First-principles data

We ran r²SCAN on La$_2$SiO$_5$ (space group No. 15) and found that its D$_{calc}$ is 5.19 g/cm³, its E$_{compound}$ − E$_{competing}$ phases is 22 meV per atom and its cohesive energy (E$_{coh}$) is 6.91 eV atom⁻¹.
When Zn$_3$HgSi$_{21}$P$_3$ (space group No. 12) is calculated with r2SCAN+rVV10, the D$_{calc}$ is 3.04 g/cm³ and the cohesive energy (E$_{coh}$) is 4.23 eV atom⁻¹.
When In$_2$SeS$_2$ (space group No. 60) is calculated with GGA-PBEsol, the D$_{calc}$ is 5.54 g/cm³, the E$_{compound}$ − E$_{competing}$ phases is 49 meV per atom and the density of states at the Fermi level is 0.01 per eV per atom.
We ran r2SCAN+rVV10 on B2AsP (space group I-42d) and found that its D$_{calc}$ is 4.22 g/cm³, its E$_{compound}$ − E$_{competing}$ phases is 11 meV per atom and its cohesive energy (E$_{coh}$) is 5.09 eV atom⁻¹.